Simulation summary

According to r2SCAN+rVV10, CoIn₂Te₄ (space group P3m1) has a spin-spiral energy gain over the lowest collinear state of 2.4 meV per magnetic atom, a twist rate of the spin spiral of 561 ° per nm, a spin-spiral wavelength λ of 6 Å and an angle away from parallel or antiparallel alignment for the spiral's nearest rotating spins of 60 degrees.
At the r2SCAN level, Mn₂CoGa (space group P4₂/mnm) shows a transport spin polarization for the optimal current direction of 31 %, a maximum altermagnetic spin splitting of 0.57 eV, a mean altermagnetic spin-splitting energy ⟨ΔE⟩ of 0.073 eV and an energy of the lowest non-altermagnetic order relative to the lowest altermagnetic order of 46.0 meV per magnetic atom.